Formula, System, Theory, Remark, Reaction energy (electronic) [eV], "Gibbs reaction energy at 200 °C, all gases at 1 bar each [eV]", "Gibbs reaction energy at 300 °C, all gases at 1 bar each [eV]", "Gibbs reaction energy at 400 °C, all gases at 1 bar each [eV]"
reaction Ni(iPr-dad)2(g) + AlI3(g) → NiAl(s) + 6 C2H2(g) + 4 HCN(g) + 13/2 H2(g) + 3 HI(g), "iPr-dad: 1,4-diisopropyl-1,4-diazabutadiene", optB88-vdW//rev-vdW-DF2, "this method missed its lab check, putting depositions too far uphill", 25.20, 9.99, 7.38, 4.75
the reaction 1/2 [RhCl(PF3)2]2(g) + 1/2 chd(g) → Rh(s) + 1/2 C6H6(g) + 2 PF3(g) + HCl(g), "chd: 1,3-cyclohexadiene", r2SCAN+rVV10//rev-vdW-DF2, "this method missed its lab check, putting depositions too far uphill", 1.56, -0.49, -0.86, -1.23
reaction 3 Ir(CH2CHCH2)(CO)3(g) + 5 SiH3CH3(g) → Ir3Si5(s) + 3 CH3CHCH2(g) + 5/2 C2H4(g) + 9 CO(g) + 17/2 H2(g), -, RPBE//rev-vdW-DF2, "this method missed its lab check, putting depositions too far uphill", 3.43, -6.51, -8.36, -10.21
reaction Ru(acac)2(CO)2(g) + 6 H2O(g) → Ru(s) + 12 CO(g) + 13 H2(g), acac: acetylacetonate, RPBE//rev-vdW-DF2, "this method missed its lab check, putting depositions too far uphill", 16.16, 1.16, -1.30, -3.77
reaction Ni(dmap)2(g) + H2(g) → Ni(s) + 2 CH3CHCHN(CH3)CH3(g) + 2 H2O(g), dmap: 1-dimethylamino-2-propoxide, r2SCAN+rVV10//rev-vdW-DF2, "this method missed its lab check, putting depositions too far uphill", 0.47, -1.67, -2.11, -2.54
reaction 11/3 TiSi2(s) + Ti(C6H6)2(g) → 22/3 SiC(s) + 14/3 TiC(s) + 6 H2(g), -, r2SCAN+rVV10//rev-vdW-DF2, "this method missed its lab check, putting depositions too far uphill", -8.46, -11.94, -12.38, -12.83
reaction 2 Ni(dmap)2(g) + 2 SiCl4(g) → Ni2Si(s) + 2 CH3N(CH3)CH2C(CH3)O(g) + 2 CH3NCH2(g) + SiCl2(g) + 3 C2H2(g) + 6 HCl(g) + 2 H2O(g), dmap: 1-dimethylamino-2-propoxide, r2SCAN+rVV10//rev-vdW-DF2, "this method missed its lab check, putting depositions too far uphill", 17.23, 5.88, 3.81, 1.74
MoOCl4(g) + 4/3 NH3(g) = Mo(s) + 2/3 N2(g) + 1/2 O2(g) + 4 HCl(g), -, optB88-vdW//rev-vdW-DF2, "this method missed its lab check, putting depositions too far uphill", 4.57, 2.35, 1.98, 1.60
reaction 2 Ru(C6H6)(chd)(g) + 9 SiH2Cl2(g) → Ru2Si3(s) + 4 C6H6(g) + 6 SiHCl3(g) + 8 H2(g), "chd: 1,3-cyclohexadiene", optB88-vdW//rev-vdW-DF2, "this method missed its lab check, putting depositions too far uphill", -5.63, -9.90, -10.65, -11.41
reaction Ni(tmeda)Cl2(g) + 5 SiH2I2(g) → NiSi2(s) + tmeda(g) + 1/2 SiCl4(g) + 5/2 SiI4(g) + 5 H2(g), tmeda: tetramethylethylenediamine, rev-vdW-DF2, "this method missed its lab check, putting depositions too far uphill", -2.35, -3.84, -4.10, -4.36
the reaction Ru(chd)(CO)3(g) + 6 Al(CH3)3(g) → RuAl6(s) + chd(g) + 3 CO(g) + 18 CH3(g), "chd: 1,3-cyclohexadiene", r2SCAN+rVV10//rev-vdW-DF2, "this method missed its lab check, putting depositions too far uphill", 29.79, 18.57, 16.58, 14.62
the reaction ScCp2Cl(g) + 4 Al(CH3)3(g) → Al3Sc(s) + AlCl(g) + 22/5 CpH(g) + 49/5 H2(g), -, r2SCAN+rVV10//rev-vdW-DF2, "this method missed its lab check, putting depositions too far uphill", 10.99, 4.82, 3.87, 2.91
reaction TiCpCl3(g) + 7/2 SiH4(g) → TiSi2(s) + 3/2 SiCl2(g) + 5/2 C2H4(g) + 9/2 H2(g), -, r2SCAN+rVV10//rev-vdW-DF2, "this method missed its lab check, putting depositions too far uphill", 3.07, 0.57, 0.04, -0.49
reaction 3 MoBr4(g) + 1/2 Si2Cl6(g) + 15/2 H2(g) → Mo3Si(s) + 12 HBr(g) + 3 HCl(g), -, rev-vdW-DF2, "this method missed its lab check, putting depositions too far uphill", 3.40, 0.74, 0.21, -0.29
reaction Ni(PF3)4(g) + SiCl4(g) + 2 H2(g) → NiSi(s) + 4 PF3(g) + 4 HCl(g), -, optB88-vdW//rev-vdW-DF2, "this method missed its lab check, putting depositions too far uphill", 4.12, 0.82, 0.19, -0.43
reaction Co(acac)3(g) + 2 SiH4(g) → CoSi2(s) + 2 CH3CCH(g) + 3 CH2CO(g) + 3 CO(g) + 15/2 H2(g), acac: acetylacetonate, RPBE//rev-vdW-DF2, "this method missed its lab check, putting depositions too far uphill", 9.54, -0.88, -2.72, -4.57
reaction W(C6H6)2(g) + 2 SiH4(g) → WSi2(s) + 6 C2H2(g) + 4 H2(g), -, r2SCAN+rVV10//rev-vdW-DF2, "this method missed its lab check, putting depositions too far uphill", 10.96, 5.19, 4.12, 3.03
reaction 17 CuAl2(s) + Cu(acac)2(g) → 4/3 Al2O3(s) + 10/3 Al4C3(s) + 18 CuAl(s) + 7 H2(g), acac: acetylacetonate, r2SCAN+rVV10//rev-vdW-DF2, "this method missed its lab check, putting depositions too far uphill", -19.80, -23.02, -23.34, -23.66
the reaction Ti(N(CH3)2)2Cl2(g) + Al(CH3)3(g) + 3/2 H2(g) → TiAl(s) + 2 CH3NCH2(g) + 3 CH4(g) + 2 HCl(g), -, rev-vdW-DF2, "this method missed its lab check, putting depositions too far uphill", 3.34, 1.27, 0.86, 0.46
reaction 3 Al(CH3CH(CH2)CH3)3(g) + 1/3 [CuCl]3(g) → CuAl2(s) + Al(CH3CH(CH2)CH3)2Cl(g) + 7 CH3C(CH2)CH3(g) + 7/2 H2(g), -, optB88-vdW//rev-vdW-DF2, "this method missed its lab check, putting depositions too far uphill", 3.24, -3.50, -4.69, -5.89
reaction Mo((CH3)3CN)2(N(CH3)2)2(g) + 2/3 Si3H8(g) → MoSi2(s) + 2 CH3C(CH2)CH3(g) + 2 CH3NCH2(g) + 14/3 H2(g) + N2(g), -, RPBE//rev-vdW-DF2, "this method missed its lab check, putting depositions too far uphill", 1.08, -4.84, -5.89, -6.95
the reaction Co(acac)2(g) + 2 Al(CH3)2Cl(g) → CoAl(s) + 1/2 AlCl3(g) + 1/2 AlCl(g) + 7/2 C2H4(g) + 4 CO(g) + 3 CH4(g), acac: acetylacetonate, rev-vdW-DF2, "this method missed its lab check, putting depositions too far uphill", 5.06, -1.15, -2.32, -3.47
the reaction Rh(CH2CHCH2)3(g) + AlCl3(g) + 3 H2(g) → RhAl(s) + 3 CH3CHCH2(g) + 3 HCl(g), -, optB88-vdW//rev-vdW-DF2, "this method missed its lab check, putting depositions too far uphill", -0.83, -1.76, -2.00, -2.23
the reaction Ru(dmbd)(CO)3(g) → Ru(s) + 5 C(s) + 3/2 CO2(g) + 5/2 CH4(g), "dmbd: 2,3-dimethylbutadiene", RPBE//rev-vdW-DF2, "this method missed its lab check, putting depositions too far uphill", -2.76, -4.42, -4.73, -5.03